Relaxed structures from a DFT study of CO2 adsorbed on Ir(111) precovered with 7.8 CO per nm²

They can include metastable forms and reference structures, such as a clean host or a free molecule. Learned potentials proposed many of the starting structures, and made any amorphous part.

A slab (C9Ir96O10), relaxed in rev-vdW-DF2 with the first 64 atoms held:
115
Lattice="10.9144 0 0 -5.4572 9.4522 0 0 0 30" pbc="T T F"
Ir 1.364 0.788 6
Ir 4.093 0.788 6
Ir 6.822 0.788 6
Ir 9.55 0.788 6
Ir 0 3.151 6
Ir 2.729 3.151 6
Ir 5.457 3.151 6
Ir 8.186 3.151 6
Ir -1.364 5.514 6
Ir 1.364 5.514 6
Ir 4.093 5.514 6
Ir 6.822 5.514 6
Ir -2.729 7.877 6
Ir 0 7.877 6
Ir 2.729 7.877 6
Ir 5.457 7.877 6
Ir 0 0 8.228
Ir 2.729 0 8.228
Ir 5.457 0 8.228
Ir 8.186 0 8.228
Ir -1.364 2.363 8.228
Ir 1.364 2.363 8.228
Ir 4.093 2.363 8.228
Ir 6.822 2.363 8.228
Ir -2.729 4.726 8.228
Ir 0 4.726 8.228
Ir 2.729 4.726 8.228
Ir 5.457 4.726 8.228
Ir -4.093 7.089 8.228
Ir -1.364 7.089 8.228
Ir 1.364 7.089 8.228
Ir 4.093 7.089 8.228
Ir 0 1.575 10.456
Ir 2.729 1.575 10.456
Ir 5.457 1.575 10.456
Ir 8.186 1.575 10.456
Ir -1.364 3.938 10.456
Ir 1.364 3.938 10.456
Ir 4.093 3.938 10.456
Ir 6.822 3.938 10.456
Ir -2.729 6.301 10.456
Ir 0 6.301 10.456
Ir 2.729 6.301 10.456
Ir 5.457 6.301 10.456
Ir -4.093 8.665 10.456
Ir -1.364 8.665 10.456
Ir 1.364 8.665 10.456
Ir 4.093 8.665 10.456
Ir 1.364 0.788 12.684
Ir 4.093 0.788 12.684
Ir 6.822 0.788 12.684
Ir 9.55 0.788 12.684
Ir 0 3.151 12.684
Ir 2.729 3.151 12.684
Ir 5.457 3.151 12.684
Ir 8.186 3.151 12.684
Ir -1.364 5.514 12.684
Ir 1.364 5.514 12.684
Ir 4.093 5.514 12.684
Ir 6.822 5.514 12.684
Ir -2.729 7.877 12.684
Ir 0 7.877 12.684
Ir 2.729 7.877 12.684
Ir 5.457 7.877 12.684
Ir 0.013 0.001 14.885
Ir 8.188 0.006 14.884
Ir 4.092 2.349 14.889
Ir 1.368 2.352 14.886
Ir 6.838 2.367 14.91
Ir 9.54 2.363 14.91
Ir -0.019 4.723 14.897
Ir 2.731 4.733 14.889
Ir 5.482 4.724 14.891
Ir -4.072 7.093 14.912
Ir -1.375 7.092 14.919
Ir 1.368 7.076 14.899
Ir 4.1 7.078 14.888
Ir -0.006 9.446 14.89
Ir 8.191 4.709 14.955
Ir -2.726 9.443 14.967
Ir 0.009 1.566 17.04
Ir 5.463 1.569 17.034
Ir 4.095 3.942 17.028
Ir 1.382 3.953 17.032
Ir 5.45 6.296 17.038
Ir 1.386 8.645 17.035
Ir 4.091 8.647 17.027
Ir 0.038 6.29 17.052
Ir -2.717 6.297 17.241
Ir 8.191 1.515 17.282
Ir 2.735 1.626 17.292
Ir -1.303 3.916 17.285
Ir 6.771 3.921 17.299
Ir 2.746 6.295 17.307
Ir -4.137 8.675 17.289
Ir -1.3 8.671 17.296
C 8.161 1.173 19.1
C 2.703 1.959 19.112
C -1.058 3.742 19.108
C 6.469 3.814 19.119
C -2.733 6.283 19.089
C 2.974 6.285 19.138
C -4.452 8.749 19.11
C -1.054 8.821 19.12
O 8.136 0.936 20.231
O 2.675 2.177 20.247
O -0.917 3.591 20.246
O -2.753 6.271 20.245
O -4.653 8.82 20.247
O 6.269 3.731 20.256
O 3.185 6.28 20.274
O -0.913 8.965 20.259
O 0.291 6.274 20.646
C -0.069 6.28 21.762
O -0.426 6.287 22.871

A slab (C9Ir96O10), relaxed in rev-vdW-DF2 with the first 64 atoms held:
115
Lattice="10.9144 0 0 -5.4572 9.4522 0 0 0 30" pbc="T T F"
Ir 1.364 0.788 6
Ir 4.093 0.788 6
Ir 6.822 0.788 6
Ir 9.55 0.788 6
Ir 0 3.151 6
Ir 2.729 3.151 6
Ir 5.457 3.151 6
Ir 8.186 3.151 6
Ir -1.364 5.514 6
Ir 1.364 5.514 6
Ir 4.093 5.514 6
Ir 6.822 5.514 6
Ir -2.729 7.877 6
Ir 0 7.877 6
Ir 2.729 7.877 6
Ir 5.457 7.877 6
Ir 0 0 8.228
Ir 2.729 0 8.228
Ir 5.457 0 8.228
Ir 8.186 0 8.228
Ir -1.364 2.363 8.228
Ir 1.364 2.363 8.228
Ir 4.093 2.363 8.228
Ir 6.822 2.363 8.228
Ir -2.729 4.726 8.228
Ir 0 4.726 8.228
Ir 2.729 4.726 8.228
Ir 5.457 4.726 8.228
Ir -4.093 7.089 8.228
Ir -1.364 7.089 8.228
Ir 1.364 7.089 8.228
Ir 4.093 7.089 8.228
Ir 0 1.575 10.456
Ir 2.729 1.575 10.456
Ir 5.457 1.575 10.456
Ir 8.186 1.575 10.456
Ir -1.364 3.938 10.456
Ir 1.364 3.938 10.456
Ir 4.093 3.938 10.456
Ir 6.822 3.938 10.456
Ir -2.729 6.301 10.456
Ir 0 6.301 10.456
Ir 2.729 6.301 10.456
Ir 5.457 6.301 10.456
Ir -4.093 8.665 10.456
Ir -1.364 8.665 10.456
Ir 1.364 8.665 10.456
Ir 4.093 8.665 10.456
Ir 1.364 0.788 12.684
Ir 4.093 0.788 12.684
Ir 6.822 0.788 12.684
Ir 9.55 0.788 12.684
Ir 0 3.151 12.684
Ir 2.729 3.151 12.684
Ir 5.457 3.151 12.684
Ir 8.186 3.151 12.684
Ir -1.364 5.514 12.684
Ir 1.364 5.514 12.684
Ir 4.093 5.514 12.684
Ir 6.822 5.514 12.684
Ir -2.729 7.877 12.684
Ir 0 7.877 12.684
Ir 2.729 7.877 12.684
Ir 5.457 7.877 12.684
Ir 0.008 0.005 14.886
Ir 8.189 0.006 14.882
Ir 1.359 2.37 14.89
Ir 4.094 2.36 14.872
Ir 6.845 2.372 14.911
Ir 9.54 2.373 14.914
Ir 0 4.721 14.926
Ir 2.722 4.733 14.908
Ir 5.475 4.731 14.889
Ir 8.188 4.717 14.947
Ir -4.071 7.096 14.917
Ir -1.367 7.086 14.93
Ir 1.364 7.065 14.902
Ir 4.1 7.079 14.888
Ir -2.729 9.428 14.913
Ir 0 9.444 14.886
Ir 0.015 1.565 17.037
Ir 2.757 1.579 17.035
Ir 5.441 1.574 17.032
Ir 4.108 3.916 17.036
Ir 5.452 6.302 17.039
Ir 1.376 8.65 17.031
Ir 4.101 8.652 17.025
Ir 0.032 6.305 17.071
Ir 8.188 1.512 17.279
Ir -1.333 3.918 17.264
Ir 1.413 3.909 17.287
Ir 6.767 3.922 17.299
Ir -2.724 6.31 17.25
Ir 2.753 6.323 17.288
Ir -4.125 8.697 17.297
Ir -1.311 8.69 17.302
C 8.141 1.149 19.094
C 1.666 3.717 19.106
C -1.298 3.804 19.105
C 6.443 3.837 19.117
C -2.792 6.364 19.096
C 3 6.505 19.111
C -4.384 8.928 19.113
C -1.131 8.947 19.121
O 8.101 0.896 20.222
O 1.852 3.585 20.24
O 3.203 6.631 20.242
O -4.558 9.096 20.244
O -1.289 3.707 20.258
O 6.23 3.77 20.251
O -2.851 6.407 20.25
O -1.023 9.14 20.256
O 0.223 6.362 20.485
C -0.041 6.281 21.625
O -0.304 6.201 22.757

A slab (C9Ir96O10), relaxed in rev-vdW-DF2 with the first 64 atoms held:
115
Lattice="10.9144 0 0 -5.4572 9.4522 0 0 0 30" pbc="T T F"
Ir 1.364 0.788 6
Ir 4.093 0.788 6
Ir 6.822 0.788 6
Ir 9.55 0.788 6
Ir 0 3.151 6
Ir 2.729 3.151 6
Ir 5.457 3.151 6
Ir 8.186 3.151 6
Ir -1.364 5.514 6
Ir 1.364 5.514 6
Ir 4.093 5.514 6
Ir 6.822 5.514 6
Ir -2.729 7.877 6
Ir 0 7.877 6
Ir 2.729 7.877 6
Ir 5.457 7.877 6
Ir 0 0 8.228
Ir 2.729 0 8.228
Ir 5.457 0 8.228
Ir 8.186 0 8.228
Ir -1.364 2.363 8.228
Ir 1.364 2.363 8.228
Ir 4.093 2.363 8.228
Ir 6.822 2.363 8.228
Ir -2.729 4.726 8.228
Ir 0 4.726 8.228
Ir 2.729 4.726 8.228
Ir 5.457 4.726 8.228
Ir -4.093 7.089 8.228
Ir -1.364 7.089 8.228
Ir 1.364 7.089 8.228
Ir 4.093 7.089 8.228
Ir 0 1.575 10.456
Ir 2.729 1.575 10.456
Ir 5.457 1.575 10.456
Ir 8.186 1.575 10.456
Ir -1.364 3.938 10.456
Ir 1.364 3.938 10.456
Ir 4.093 3.938 10.456
Ir 6.822 3.938 10.456
Ir -2.729 6.301 10.456
Ir 0 6.301 10.456
Ir 2.729 6.301 10.456
Ir 5.457 6.301 10.456
Ir -4.093 8.665 10.456
Ir -1.364 8.665 10.456
Ir 1.364 8.665 10.456
Ir 4.093 8.665 10.456
Ir 1.364 0.788 12.684
Ir 4.093 0.788 12.684
Ir 6.822 0.788 12.684
Ir 9.55 0.788 12.684
Ir 0 3.151 12.684
Ir 2.729 3.151 12.684
Ir 5.457 3.151 12.684
Ir 8.186 3.151 12.684
Ir -1.364 5.514 12.684
Ir 1.364 5.514 12.684
Ir 4.093 5.514 12.684
Ir 6.822 5.514 12.684
Ir -2.729 7.877 12.684
Ir 0 7.877 12.684
Ir 2.729 7.877 12.684
Ir 5.457 7.877 12.684
Ir 8.169 0.001 14.882
Ir 1.377 2.344 14.897
Ir 9.553 2.349 14.892
Ir 6.803 2.375 14.912
Ir -2.713 4.723 14.912
Ir 0 4.724 14.902
Ir 2.73 4.714 14.876
Ir 5.46 4.707 14.901
Ir -4.071 7.092 14.89
Ir -1.345 7.102 14.917
Ir 1.349 7.099 14.905
Ir 4.099 7.089 14.861
Ir -5.436 9.449 14.878
Ir 2.733 0.004 14.95
Ir 4.102 2.359 14.958
Ir -0.004 9.447 14.951
Ir 8.191 1.558 17.027
Ir 1.381 3.939 17.018
Ir -2.724 6.301 17.039
Ir 2.763 6.309 17.028
Ir 5.444 6.319 17.024
Ir 4.106 8.655 17.019
Ir -1.347 3.923 17.079
Ir -0.048 1.594 17.151
Ir 5.491 1.586 17.248
Ir 2.687 1.596 17.258
Ir 4.076 3.998 17.302
Ir 6.863 3.978 17.273
Ir 0.027 6.251 17.275
Ir -4.143 8.632 17.292
Ir -1.365 8.631 17.265
Ir 1.442 8.648 17.293
C 2.556 1.676 19.108
C 5.613 1.65 19.096
C -0.624 2.185 19.082
O -1.132 3.391 19.094
C 7.042 4.282 19.095
C 3.944 4.353 19.114
C 0.188 5.972 19.102
C -4.405 8.367 19.112
C -1.388 8.497 19.11
C 1.812 8.591 19.108
O -0.461 1.435 20.017
O 5.688 1.698 20.248
O 7.152 4.51 20.22
O 3.858 4.591 20.241
O 0.32 5.794 20.234
O -4.56 8.153 20.233
O 2.056 8.547 20.235
O 2.501 1.728 20.258
O -1.397 8.409 20.261

A slab (C9Ir96O10), relaxed in rev-vdW-DF2 with the first 64 atoms held:
115
Lattice="10.9144 0 0 -5.4572 9.4522 0 0 0 30" pbc="T T F"
Ir 1.364 0.788 6
Ir 4.093 0.788 6
Ir 6.822 0.788 6
Ir 9.55 0.788 6
Ir 0 3.151 6
Ir 2.729 3.151 6
Ir 5.457 3.151 6
Ir 8.186 3.151 6
Ir -1.364 5.514 6
Ir 1.364 5.514 6
Ir 4.093 5.514 6
Ir 6.822 5.514 6
Ir -2.729 7.877 6
Ir 0 7.877 6
Ir 2.729 7.877 6
Ir 5.457 7.877 6
Ir 0 0 8.228
Ir 2.729 0 8.228
Ir 5.457 0 8.228
Ir 8.186 0 8.228
Ir -1.364 2.363 8.228
Ir 1.364 2.363 8.228
Ir 4.093 2.363 8.228
Ir 6.822 2.363 8.228
Ir -2.729 4.726 8.228
Ir 0 4.726 8.228
Ir 2.729 4.726 8.228
Ir 5.457 4.726 8.228
Ir -4.093 7.089 8.228
Ir -1.364 7.089 8.228
Ir 1.364 7.089 8.228
Ir 4.093 7.089 8.228
Ir 0 1.575 10.456
Ir 2.729 1.575 10.456
Ir 5.457 1.575 10.456
Ir 8.186 1.575 10.456
Ir -1.364 3.938 10.456
Ir 1.364 3.938 10.456
Ir 4.093 3.938 10.456
Ir 6.822 3.938 10.456
Ir -2.729 6.301 10.456
Ir 0 6.301 10.456
Ir 2.729 6.301 10.456
Ir 5.457 6.301 10.456
Ir -4.093 8.665 10.456
Ir -1.364 8.665 10.456
Ir 1.364 8.665 10.456
Ir 4.093 8.665 10.456
Ir 1.364 0.788 12.684
Ir 4.093 0.788 12.684
Ir 6.822 0.788 12.684
Ir 9.55 0.788 12.684
Ir 0 3.151 12.684
Ir 2.729 3.151 12.684
Ir 5.457 3.151 12.684
Ir 8.186 3.151 12.684
Ir -1.364 5.514 12.684
Ir 1.364 5.514 12.684
Ir 4.093 5.514 12.684
Ir 6.822 5.514 12.684
Ir -2.729 7.877 12.684
Ir 0 7.877 12.684
Ir 2.729 7.877 12.684
Ir 5.457 7.877 12.684
Ir 0.013 0 14.886
Ir 8.189 0.007 14.884
Ir 4.093 2.349 14.892
Ir 1.369 2.351 14.886
Ir 6.839 2.368 14.91
Ir 9.542 2.364 14.911
Ir -0.017 4.723 14.894
Ir 2.732 4.734 14.888
Ir 5.481 4.724 14.893
Ir -4.073 7.092 14.914
Ir -1.376 7.091 14.915
Ir 1.366 7.079 14.892
Ir 4.096 7.077 14.894
Ir -0.006 9.448 14.889
Ir 8.191 4.709 14.955
Ir -2.725 9.441 14.969
Ir 0.011 1.567 17.041
Ir 5.466 1.568 17.035
Ir 1.385 3.95 17.03
Ir 4.094 3.945 17.032
Ir 0.035 6.291 17.044
Ir 5.444 6.295 17.044
Ir 4.089 8.646 17.029
Ir 1.388 8.65 17.033
Ir -2.718 6.298 17.238
Ir 8.196 1.518 17.281
Ir 2.738 1.621 17.291
Ir -1.299 3.918 17.285
Ir 6.774 3.923 17.297
Ir 2.739 6.295 17.309
Ir -4.137 8.674 17.29
Ir -1.298 8.67 17.295
C 8.201 1.216 19.107
C 2.721 1.91 19.115
C -0.987 3.818 19.106
C 6.494 3.825 19.119
C -2.711 6.286 19.089
C -4.449 8.738 19.112
C -0.984 8.745 19.117
C 2.734 6.303 19.156
O 8.205 1.012 20.244
O -0.783 3.742 20.242
O -2.704 6.275 20.244
O -4.649 8.801 20.249
O 2.705 2.092 20.258
O 6.315 3.75 20.259
O 2.73 6.312 20.31
O -0.783 8.815 20.253
O 4.003 4.085 22.499
O 4.97 1.959 22.604
C 4.486 3.022 22.553
